Calculated properties

Li3Ca2NpS6 [C2/m] / r²SCAN / energy separation to the next valence band of the same spin 0.16 eV
NpO3F2 [C2/m, monoclinic] / r2SCAN + spin-orbit coupling / r2SCAN E_g w/ SOC 0.66 eV
Sr4CrMoO8 [C2/m] / r2SCAN+U / elastic constant C11 239 GPa / elastic constant C12 77.4 GPa / elastic constant C13 102 GPa / elastic constant C22 251 GPa / elastic constant C23 77.2 GPa / elastic constant C33 239 GPa
Fr2EuBr4 (francium europium bromide) [I4/mmm, tetragonal] / r2SCAN+rVV10 / magnetisation μ_0M 0.26 T